{"compound": "MnPd10", "space_group": "C2/m", "system": "(100) surface, 13.4 Å film", "method": "r²SCAN+rVV10", "remark": "doubtful: it includes the strain energy of another functional's geometry", "surface energy [J/m2]": 2.16}
{"compound": "Mo2WTa3", "space_group": "P4/mmm", "system": "(110) surface, 4.5-Å-thick slab", "method": "PBEsol", "density of states within about 0.2 eV of the Fermi level [states/eV per atom]": 1.196}
{"compound": "Ag2TeS", "space_group": "Cmc21", "system": "(100) surface, 8.9 Å film", "method": "LDA", "ionization energy [eV]": 5.11}
{"compound": "cubic perovskite FeSrO3", "space_group": "Pm-3m", "system": "strontium-site zirconium (ZrSr), x_Zr = 12.5%", "method": "r2SCAN", "density of states within about 0.4 eV of the Fermi level [states/eV per atom]": 0.212, "net spin moment of the cell [μB]": 33.47, "largest spin moment on one atom [μB]": 3.501}
{"compound": "AuRh3Y2", "space_group": "R-3m", "method": "r²SCAN+SOC", "density of states within about 0.4 eV of the Fermi level [states/eV per atom]": 0.734}
{"compound": "monoclinic WP2", "system": "tungsten-site yttrium (YW), site fraction 1/12", "method": "TM", "remark": "doubtful: it includes the strain energy of another functional's geometry", "substitution energy [eV]": 0.41}
{"compound": "GaAlBAs3", "space_group": "Imm2", "system": "(100) surface, 11.3 Å film", "method": "HSE06", "electron affinity [eV]": 4.51}
{"compound": "Al2Ga3N4P", "space_group": "Cm", "system": "gallium-site lead (PbGa) (next to 4 N), site fraction 1/9", "method": "PBEsol", "substitution energy [eV]": 3.22}